crystal & case & functional & remark & result \\
\hline
rearranged form of bare C54-TiSi2(001), after adsorbing 15.3 H per nm² & reaction H(g) → H(surface), periodic surface cell, 1.57 nm² in area & rev-vdW-DF2//r2SCAN+rVV10 & not checked against measurements; a rebuilt layer, which a real surface needn't reach & average reaction energy from zero to this coverage -2.58 eV \\
bare Mo(110) surface & tricarbonyl(cycloheptatriene)molybdenum adsorbed on a full inhibitor layer of butanethiol (bound by BuSH → C4H9S* + ½ H2; 5.9 per nm²), 1.54 nm² slab cell, gas phase at 10 Pa & transition-state theory on r2SCAN+rVV10 & not checked against measurements; with estimated vibrations & log10 θ$_{eq}$ of the intact molecule at 250 °C, neglecting reactions -10.2 \\
Ir(EtCp)(chd) adsorbed on Ir(111) precovered with 5.0 O per nm² & 1.61 nm² cell, chd: 1,3-cyclohexadiene & optB88-vdW//rev-vdW-DF2 & the same calculation in rev-vdW-DF2 missed its lab check on clean surfaces; an adsorbed state may be short-lived & adsorbate binding energy (negative = attractive) -1.48 eV; coverage-induced change in adsorption energy from the clean surface (positive if weaker) -0.08 eV \\
gas-phase ion-pair formation e⁻ + AlH(NEtMe2) → AlH⁻ + NEtMe2⁺ + e⁻ & - & B2GP-PLYP-D3(BJ)//ωB97X-D3(BJ) & not checked against measurements & 0 K thermochemical limit for the reaction 8.19 eV \\
gaseous Ti(NEt2)2 & name: bis(diethylamido)titanium & ωB97M-V//ωB97X-D3(BJ) & spin-contaminated & energy of the relaxed anion relative to the anion at the neutral geometry -0.06 eV \\
CH2CHC adsorbed on Ni-terminated δ-Ni2Si(100) (axes b < a < c) & - & rev-vdW-DF2 & - & shortest C-Ni distance (adsorbate C, surface Ni) 1.87 Å; shortest C-Si distance (adsorbate C, surface Si) 1.90 Å; maximum C-C bond length within the adsorbate 1.43 Å; longest C–H bond in the adsorbed species 1.10 Å \\
SiClI$_{2}$ adspecies on the Si-terminated (011) surface of PtSi (cell axes b < a < c) & - & rev-vdW-DF2 & this method missed its lab check; a bond is so stretched that an adsorbate may be little more than its pieces & energy of formation from HCl(g), SiH$_{4}$(g), HI(g) and H$_{2}$(g) -3.79 eV \\
(110) face of silicon in which every outermost atom carries one hydrogen atom & reaction aniline → NHPh* + H* (by N-H scission, opening one of the surface's Si-Si bonds), 1.25 nm² of surface per supercell & ωB97M-V//r2SCAN+rVV10 & not checked against measurements & ΔE, separated reactants → adsorbed products -0.22 eV \\
OH-functionalized amorphous SiO$_{2}$ at 4.1 OH/nm² & etch step (*O)3Si(OH) + H3PO4(g) → (*O)2Si(OH)(OPO(OH)2) + *OH (H3PO4 breaking the Si-O back bond), Si site with initial Si-O bond lengths of 1.59, 1.62, 1.64 and 1.65 Å, cleavage of the 1.65 Å bond, 1.45 nm² surface cell & HSE06-D3(BJ)//r2SCAN+rVV10 with a ωB97M-V cluster correction & not checked against measurements; one patch of a glass that a learned potential made; one site of one small amorphous model; the surface is metastable, as it has a lower form & reactant adsorption energy (negative if bound) -1.44 eV; E$_{rxn}$ (product minus isolated reactants) -1.33 eV \\
splitting of adsorbed SiH$_{2}$N(CH$_{3}$)$_{2}$ into adsorbed SiHN(CH$_{3}$)$_{2}$ and one hydrogen adatom on the silicon-terminated (10$\bar{1}$1) plane of hexagonal MoSi$_{2}$ & - & rev-vdW-DF2 & this method missed its lab check; the surface itself rearranges & transition-state energy relative to the adsorbed reactant 0.04 eV \\
amorphous In-Ga-Zn-O (In:Ga:Zn = 2:2:1) & Ga atom (bonded to 4 O; 3.04 Å from the defect) at interstitial H (charge -1; as H on metal; nearest metals Ga at 1.7 Å, Zn at 1.7 Å, In at 3.0 Å, Ga at 3.0 Å and In at 3.2 Å) & HSE06 on r2SCAN geometries & such values missed their lab check; a learned potential made the glass; usually not the lowest form at this charge; includes a lasting rearrangement of the glass & gallium-71 quadrupolar coupling C_Q -19.0 MHz \\
baddeleyite-type HfO$_{2}$ & P-for-Hf substitution ($\mathrm{P_{Hf}}$), charge 0, spin 1/2, about C1 symmetry, nucleus: P with 3 O at 1.57 to 1.59 Å, part of the defect and with the most spin & DD-PBE0 on HSE06 geometries & this charge is never the stable one & ∫(ρ↑ − ρ↓) dV over the atom's Voronoi cell 0.560 electrons \\
amorphous In-Ga-Zn-O (In:Ga:Zn = 2:1:1) & random atom, no defects introduced & r2SCAN ΔSCF & not checked against measurements; a learned potential made the glass & In 3d core-level shift (CLS) averaged over 14 sites and referenced to the mean In binding energy in the defect-free film 0.01 eV; lowest of 14 site-resolved indium 3d binding-energy shifts, with the indium mean in the defect-free film taken as zero -0.36 eV; In 3d BE shift vs. the defect-free film's In mean (highest of 14 sites) 0.73 eV; site-to-site variation (1σ) in the In 3d core-level shift across 14 sites 0.29 eV; site-averaged In 3d CLS in 5-fold oxygen coordination (6 sites, site BE minus mean In BE in the defect-free film) 0.11 eV; site-averaged In 3d CLS in 6-fold oxygen coordination (8 sites, site BE minus mean In BE in the defect-free film) -0.07 eV \\
reaction of water with Si(OH)$_{3}$–CH$_{2}$SiH$_{3}$ (model compound for SiC or SiCO) that cleaves the Si–C linkage in aqueous solution & neat H₂O, associative path, 4 added explicit H₂O & ωB97M-V/SMD//B3LYP-D4 & this method missed its lab check & activation free energy at 25 °C (largest rise from the reactants or any earlier minimum) 181.7 kJ mol⁻¹; base-10 logarithm of the per-bond Eyring rate (s⁻¹) in neat water at 25 °C -19.0 \\
gas-phase reaction Ga(nPr)3 → GaH(nPr)2 + propene & - & ωB97M(2)//PBE0-D3(BJ) & not checked against measurements & ΔH$_{rxn}$ at 298 K 106.0 kJ mol⁻¹ \\
the gas-phase dissociative ionization e⁻ + SiH3SiH → Si(SiH3) + H⁺ + 2 e⁻ & - & ωB97M-V//ωB97X-D3(BJ) & not checked against measurements & 0 K thermochemical limit for the reaction 16.69 eV \\
amorphous Ga-Zn oxide (Ga:Zn = 1:5) & O atom (bonded to 1 Ga and 3 Zn; 2.98 Å from the defect) at an O vacancy holding one H (charge -1; as H on metal; the missing O was bonded to 4 Zn; nearest metals Zn at 1.4 Å, Zn at 1.6 Å, Zn at 1.8 Å, Zn at 2.2 Å and Zn at 3.6 Å) & LAK on r2SCAN geometries & such values missed their lab check; a learned potential made the glass; metals trap two of the electrons, and in HSE06 such forms are almost never as stable as charge +1 & ¹⁷O quadrupolar coupling constant C_Q -3.29 MHz \\
Y-doped zinc-blende Al$_{0.83}$Sc$_{0.17}$N (12.5% of cations replaced) & zero stress, one Al$_{34}$Sc$_{8}$Y$_{6}$N$_{48}$ special quasirandom structure (SQS) & r2SCAN+rVV10 & - & mean q$_{B}$(Al) 2.48 e; mean q$_{B}$(Sc) 1.86 e; mean q$_{B}$(Y) 1.94 e; mean q$_{B}$(N) -2.31 e \\
gaseous Fe(OH)(Me-amd)⁺ & sextet, cation of: (N,N'-dimethylacetamidinato)(hydroxo)iron & ωB97X-D3(BJ) & - & interatomic distance d(Fe-O) 1.743 Å; shortest Fe–N bond length (central atom to ligand) 1.986 Å; center-to-ligand d$_{max}$(Fe–N) 1.994 Å; angle N-Fe-N 67 deg; smallest angle between Fe–N and Fe–O bonds at the same Fe atom 138 deg; largest N–Fe–O bond angle 155 deg \\
wurtzite GaN with B on 16.7% of the cation sites & (0001) film at 0% biaxial strain, one quasi-random Ga40B8N48 cell, single domain & LDA & the same calculation in r2SCAN+rVV10 missed its lab check; functionals disagree widely & piezoelectric charge constant d$_{33}$,f of a clamped film, perpendicular to the film plane -3.83 pm/V \\
gas-phase reaction Al(CH3)BrCl → AlBrCl + CH3 & - & optB88-vdW//PBE0-D3(BJ) & not checked against measurements & Δ$_{r}$H(298 K) 323.0 kJ mol⁻¹ \\
bare a-InGaZnO$_{4}$ & Cl atom (bonded to Si; one of 2 alike) of intact adsorbed SiHCl3, coverage 0.86 × 10¹⁴ cm⁻² & HSE06 ΔSCF on r2SCAN+rVV10 geometries & not checked against measurements; one small patch, and a learned potential made the glass; partly dissociated, with a bond stretched by over 18%; at best metastable, as a reacted form is lower & E$_{B}$(Cl 2p3/2) − E$_{B}$(Cl 2p3/2, Cl bonded to Si in SiHCl$_{3}$ gas) -0.77 eV \\
single In atom on freestanding pristine graphene & relaxed adsorption geometry & r2SCAN+rVV10 & this method missed its lab check & normal distance to the central plane of the 2D layer 2.39 Å \\
an O vacancy in amorphous In-Ga oxide (In:Ga = 1:2) & mean over samples, Fermi level at the conduction band minimum, against ½O2 & HSE06 (relaxed in HSE06) & a learned potential made the glass; not checked against measurements & combined formation (lowest) and long-range migration energy, E$_{f}$ + E$_{b}$, in the +2 charge state 3.92 eV \\